DFT results

Compound, Space group, Functional, Remark, Formation energy per atom [eV atom⁻¹]
BaYAgS2Se, Cmcm, PET-MAD-S 1.6 (machine-learned potential), -, -1.88
PbSSeSn, C2/m, vdW-DF2, -, -0.61
Ag3S2SbSeTe, P1, r2SCAN+D4, doubtful: it includes the strain energy of another functional's geometry, -0.14
Cr3Si-type Mo3Pt, -, r2SCAN meta-GGA, -, -0.11
NbHgI4, C2/m, rVV10, -, -0.65
Ag2MgSc, Fm-3m, HSE06 hybrid DFT, -, -0.27
Cu3Ni3Sn2, Fmmm, vdW-DF2, -, 0.07
strontium zincate (SrZnO2), P4/mmm, MS-PBEl, -, -1.86
AsAuSb, P3m1, HSE06 hybrid DFT, -, 0.06
GeScY, P4/nmm, DFT (PBEsol), -, -0.78
ordered Sc2Se2Te0.5S0.5, C2/m, r2SCAN+rVV10, -, -1.89
ordered CaSi0.5Ge0.5O3, Fm-3m, DFT-LDA, doubtful: it includes the strain energy of another functional's geometry, -2.98
CuHfNiSi2, I-4m2, r2SCAN meta-GGA, -, -0.61
AsIn5O2P2S, Pmm2, r2SCAN meta-GGA, -, -0.67
B2C2Sr, I4/mcm, r2SCAN meta-GGA, -, -0.42
Sc4S, R-3m, r2SCAN+SOC, -, -0.80